WC run on TiGaF5 (C2/c) finished: theoretical maximum gap around the Fermi energy = 1.680 eV, theoretical energy gap between occupied and unoccupied states = 1.680 eV
vdW-DF3-opt2 run on (110)-oriented Sc2PdAg surface (P4/mmm, No. 123), 9.4 Å slab finished: vacuum work function = 3.7 eV
rVV10 run on Si7CGe6 (R3, No. 146) finished: theoretical maximum gap around the Fermi energy = 0.666 eV, theoretical energy gap between occupied and unoccupied states = 0.666 eV
MS-PBEl run on SnTe3 (P4/nmm), (100) surface, 8.8 Å film (remark: doubtful) finished: D(E) averaged from about 0.2 eV below to about 0.2 eV above EF = 0.399 states/eV per atom